crystal	symmetry	system	functional	remark	result
orthorhombic Y4ZnGa3	Pmm2	-	r2SCAN+D3(BJ)-ATM	-	DOS near E_F (about ±0.4 eV) 0.810 states/eV per atom
tetragonal Pt2Si (diplatinum silicide)	I4/mmm	-	HSE06 hybrid DFT	-	DOS near E_F (about ±0.4 eV) 0.208 states/eV per atom
hexagonal Zr4ZnN3	P63/mmc	-	r2SCAN+SOC	-	DOS near E_F (about ±0.4 eV) 0.380 states/eV per atom
hexagonal YRu3AlSn	P-6m2	Ga-for-Al substitution (Ga_{Al}), 1 of 6 replaced	r2SCAN meta-GGA	-	DOS near E_F (about ±0.4 eV) 1.076 states/eV per atom
tetragonal YPd5Si	P4/mmm	-	DFT (PBEsol)	-	DOS near E_F (about ±0.4 eV) 0.175 states/eV per atom
tetragonal RhIn6	P4/mmm	-	r2SCAN meta-GGA	-	DOS near E_F (about ±0.4 eV) 0.446 states/eV per atom
SrMg4Ga2	Cmmm	-	HISS	-	DOS near E_F (about ±0.4 eV) 0.322 states/eV per atom
rhombohedral Ti4CrCN4	R-3m	neutral N-on-C antisite (N_{C}), periodic cell with 40 atoms	DFT (PBEsol)	-	DOS near E_F (about ±0.4 eV) 0.404 states/eV per atom; degree of spin polarisation around E_F 1.00 %; total magnetic moment per cell 7.443 μ_B; maximum site-projected spin moment 1.871 μ_B
monoclinic Mn3Al9Ga	Cm	near configuration	r2SCAN+rVV10	-	DOS near E_F (about ±0.4 eV) 0.403 states/eV per atom; degree of spin polarisation around E_F -17.07 %; total magnetic moment per cell 10.89 μ_B; maximum site-projected spin moment 2.199 μ_B
Sc8SnSb5	I-4	-	DFT-LDA	-	DOS near E_F (about ±0.4 eV) 0.939 states/eV per atom
hexagonal Ta4AlB10	P6/mmm	Nb-for-Ta substitution (Nb_{Ta}) (site 1 of 2), doped with 25% niobium	r2SCAN+SOC	-	DOS near E_F (about ±0.4 eV) 0.246 states/eV per atom
cubic PdSe2 (palladium diselenide)	Pa-3	-	r2SCAN+SOC	-	DOS near E_F (about ±0.4 eV) 0.556 states/eV per atom
MgNi2In	P4/mmm	neutral Ni vacancy, 32-atom cell	r2SCAN-L	-	DOS near E_F (about ±0.4 eV) 0.537 states/eV per atom
monoclinic Zr2Ni4GaSb	C2/m	-	r2SCAN meta-GGA	-	DOS near E_F (about ±0.4 eV) 0.506 states/eV per atom
triclinic Pd8SnAs2	P-1	Au-for-Pd substitution (Au_{Pd}) (13-fold site), 1 of 24 replaced	rMS-RPBEl	-	DOS near E_F (about ±0.4 eV) 0.384 states/eV per atom
rhombohedral Mg3Rh3In	R-3m	neutral native In interstitial (In_{i}), periodic cell with 28 atoms	TPSS	-	DOS near E_F (about ±0.4 eV) 0.276 states/eV per atom
tetragonal ordered MgIn4.5Ga0.5	P4/mmm	neutral native Mg interstitial (Mg_{i}), periodic cell with 24 atoms	mBEEF	-	DOS near E_F (about ±0.4 eV) 0.370 states/eV per atom
monoclinic MoReS2Te2	Cm	-	r2SCAN+SOC	-	DOS near E_F (about ±0.4 eV) 0.242 states/eV per atom
hexagonal Ba3Ga2Al3	P63/mmc	Cu-for-Ga substitution (Cu_{Ga}), 1 of 8 replaced	HSE06 hybrid DFT	-	DOS near E_F (about ±0.4 eV) 0.350 states/eV per atom
trigonal NiCuAl3	P3m1	-	r2SCAN meta-GGA	-	DOS near E_F (about ±0.4 eV) 0.190 states/eV per atom
hexagonal Ba5Al5Si	P-6m2	neutral Al-site vacancy (V_{Al}) (3-fold site), periodic cell with 44 atoms	HSE12s	doubtful	DOS near E_F (about ±0.4 eV) 0.358 states/eV per atom
tetragonal WOI3	P42/mnm	-	rVV10	-	DOS near E_F (about ±0.4 eV) 0.678 states/eV per atom
hexagonal HfMoNi6	P-6m2	-	DFT (PBEsol)	-	DOS near E_F (about ±0.4 eV) 0.725 states/eV per atom
tetragonal Sc4TiN4	I4/m	La-for-Sc substitution (La_{Sc}), 1 of 16 replaced	DFT (PBEsol)	-	DOS near E_F (about ±0.4 eV) 0.423 states/eV per atom